DFT results

When Li₈MgNi [P4mm] is calculated with r2SCAN, the density is 1.21 g/cm³, the cohesive energy is 1.89 eV/atom and the states at Fermi level is 0.435 per eV per atom.
When ZnSi₅P [C2/m] is calculated with r²SCAN+rVV10, the magnetic moment is 0.00 μB/atom.
We ran HSE06 on Mg2Al6B2C5 [R-3c] and found that its computed least direct gap is 1.47 eV.
We ran r2SCAN on CsRbHf₄Zr₄N₁₀ [P2/m] and found that its computed band gap is 0.00 eV.